{"compound": "gaseous Ru(allyl)2(CO)2⁺", "system": "doublet, cation of: bis(allyl)dicarbonylruthenium", "method": "ωB97X-D3(BJ)", "lowest Hirshfeld spin population on one allyl ligand": 0.12, "highest Hirshfeld spin population on one allyl ligand": 0.22, "lowest Hirshfeld spin population on one carbonyl ligand": 0.01, "highest Hirshfeld spin population on one carbonyl ligand": 0.04}